Computed values

La2Zn2BN3 [Pmmn] by r2SCAN meta-GGA -> net moment 0.00 μB/atom
NiAlSb [F-43m] by r2SCAN+rVV10 -> net moment 0.00 μB/atom
B2SO6 [C2] by HSE06 hybrid DFT -> net moment 0.00 μB/atom
Hg5W18O54 [Cm] by HSE06 hybrid DFT -> net moment 0.00 μB/atom
Ag2ZnSnS3 [C2/c] by r2SCAN+rVV10 -> net moment 0.00 μB/atom
BiCo2O6 [P-31m] by r2SCAN meta-GGA (remark: the magnetic order is undecided) -> net moment 0.15 μB/atom
Pt13Cu19 [Fm-3m] by r2SCAN meta-GGA -> net moment 0.00 μB/atom
Fe2Cr2O9 [P-1] by r2SCAN+U+rVV10 -> net moment 0.00 μB/atom
BaCdSe2 [Pnma] by r2SCAN+rVV10 -> net moment 0.00 μB/atom
Ag2TiNbS4 [P63/mmc] by r2SCAN+rVV10 (remark: the magnetic order is undecided) -> net moment 0.00 μB/atom
CaAgTe2 [C2] by r2SCAN meta-GGA -> net moment 0.00 μB/atom
CaZrAs [P4/nmm] by r2SCAN meta-GGA -> net moment 0.00 μB/atom
Zr2Zn2Sn [Cmmm] by r2SCAN meta-GGA -> net moment 0.00 μB/atom
Ge5OSe4 [P-3] by r2SCAN meta-GGA -> net moment 0.00 μB/atom
Ni2ZnAs2 [P-6m2] by r2SCAN+rVV10 -> net moment 0.00 μB/atom
ZrFeP [P-62m] by r2SCAN meta-GGA -> net moment 0.00 μB/atom
Na5Y3Bi2O10 [C2/m] by r2SCAN+rVV10 -> net moment 0.00 μB/atom
BiInNbTe5 [P3] by r2SCAN+rVV10 (remark: the magnetic order is undecided) -> net moment 0.04 μB/atom
CuPtS2 [C2/m] by r2SCAN+rVV10 -> net moment 0.00 μB/atom
NiIn3O6 [P-3] by r2SCAN+U (remark: the magnetic order is undecided) -> net moment 0.10 μB/atom
Zr3O7 [C2/m] by r2SCAN+rVV10 -> net moment 0.00 μB/atom
YGe3N3 [P1] by r2SCAN meta-GGA -> net moment 0.00 μB/atom
Li7O2 [I4/mmm] by r2SCAN meta-GGA (remark: the magnetic order is undecided) -> net moment 0.11 μB/atom
TlAgHgTe2 [Pnma] by r2SCAN+rVV10 -> net moment 0.00 μB/atom